DFT results

PET-OMat-S (machine-learned potential) predicts that tetragonal IrDySi3 (I4mm, no. 107) ([100] axis strained by +2%, remaining dimensions unchanged) has an energy relative to the unstrained cell of 3.567 meV/atom and a uniaxial stress, positive in tension of 3.214 GPa. r2SCAN-L gives hexagonal AlPt5 (P-62m, no. 189) a density of states within about 0.2 eV of the Fermi level of 0.953 states/eV per atom. LDA predicts that trigonal SnGePb (P3m1, no. 156) has a formation energy of 0.2 eV/atom. PBEsol+DMFT predicts that tetragonal AgRh2Ge (P4/mmm, no. 123) has a largest lasting moment of a d shell in the paramagnet of 0.086 μB, a largest instantaneous moment of a d shell of 1.182 μB and a mass enhancement of the quasiparticles of 1.185. HSE06 predicts that tetragonal ZnCaBa (P4/nmm, no. 129) has a density of states within about 0.2 eV of the Fermi level of 0.876 states/eV per atom, a shear modulus (Hill average) of 11.40 GPa, a Young's modulus (Hill average) of 27.98 GPa, an elastic constant C11 of 37.24 GPa, an elastic constant C12 of 6.88 GPa and an elastic constant C13 of 9.78 GPa. DD-RSH-CAM predicts that tetragonal In2LiNaSe4 (I-4, no. 82) has a calculated band gap of 3.1 eV. SOGGA gives Nb3MoRu2 (Cmmm) (+1.5% biaxial strain in the (001) plane) a volume of 16 Å³/atom. PET-OMat-S+D3(BJ) (machine-learned potential) predicts that orthorhombic Zn2SnBe2Se5 (Imm2, no. 44) (remark: without LO-TO splitting) has a highest zone-center phonon frequency of 552 cm-1. HSE06 gives monoclinic Ga4Mo2Ti5Hf (C2/m, no. 12) ((001) biaxial strain, ε = +2.4%) a calculated band gap of 0.0 eV. optB88-vdW gives chalcopyrite SnZnN2 a formation energy of -0.1 eV/atom. r2SCAN gives BaAgGaGe2 (I-4m2) a formation energy of -0.4 eV/atom. PBEsol predicts that tetragonal CuRuHfSi2 (I-4m2, no. 119) (remark: without LO-TO splitting) has a highest zone-center phonon frequency of 532 cm-1. PBEsol+DMFT predicts that tetragonal PtPdCo2 (P4/mmm, no. 123) has a largest lasting moment of a d shell in the paramagnet of 1.726 μB and a largest instantaneous moment of a d shell of 1.940 μB. DD-RSH-CAM gives tetragonal CuAcOTe (P4/nmm, no. 129) (+2% (001) biaxial strain, out-of-plane dimension fixed) a calculated band gap of 2.7 eV. SevenNet-0 (machine-learned potential) predicts that hexagonal Sn2Rh3Ba (P6/mmm, no. 191) has a lowest optical phonon at the zone centre (negative if imaginary) of 32.73 cm⁻¹. HSE06 gives orthorhombic VTi2Si3 (Amm2, no. 38) (under 4 GPa pressure) a density of states within about 0.2 eV of the Fermi level of 0.314 states/eV per atom.